DFT (r2SCAN) run on ScTiRu2 (Fm-3m) finished: elastic shear modulus = 84.2 GPa, E-modulus = 220 GPa
DFT (r2SCAN) run on Ca2EuN2 (P-3m1) finished: ΔHf = -0.84 eV/atom
DFT (r2SCAN) run on Co3MnS4 (Pm) finished: ΔHf = -0.63 eV/atom
r²SCAN+rVV10 run on Bi2S3 (R-3c) finished: net magnetic moment μ = 0.00 μB/atom
DFT (r2SCAN) run on USc2P (P2_1/c) finished: ΔHf = -0.64 eV/atom
r²SCAN+rVV10 run on TlAlTe2 (I-4m2) finished: density ρ = 6.36 g/cm3, formation energy with respect to competing phases = 77 meV/atom, cohesive energy per atom = 3.25 eV/atom
r²SCAN+D4 run on SiHF3 (Cmc2_1) finished: ΔHf = -2.55 eV/atom
DFT (r2SCAN) run on LiLa2SbO6 (P2_1/c) finished: compression modulus = 98 GPa
DFT (r2SCAN) run on TiPdBe (Pnma) finished: net magnetic moment μ = 0.15 μB/atom
r²SCAN+rVV10 run on BaMgGe (P4/nmm) finished: density ρ = 4.58 g/cm3, formation energy with respect to competing phases = -102 meV/atom, cohesive energy per atom = 3.36 eV/atom, DOS(EF) = 0.08 per eV per atom [observed: density = 4.56 g/cm³ (anti-PbFCl type, from cell volume, X-ray)]
r²SCAN+U run on AgMnF3 (R-3c) finished: net magnetic moment μ = 0.00 μB/atom
DFT (r2SCAN) run on K3TaSnAs4 (P21) finished: elastic shear modulus = 8 GPa, E-modulus = 21 GPa
r²SCAN+rVV10 run on ZrRuAs (P-62m) finished: density ρ = 9.09 g/cm3, formation energy with respect to competing phases = 6 meV/atom, cohesive energy per atom = 6.21 eV/atom, DOS(EF) = 0.78 per eV per atom
r²SCAN+rVV10 run on BaGa2H2 (P-3m1) finished: net magnetic moment μ = 0.00 μB/atom
DFT (r2SCAN) run on YMg2Rh4Bi (P4/mmm) finished: volume = 16.8 Å³ per atom
DFT (PBE) run on Mg2PdO4 (Imma) finished: elastic shear modulus = 58 GPa, E-modulus = 153 GPa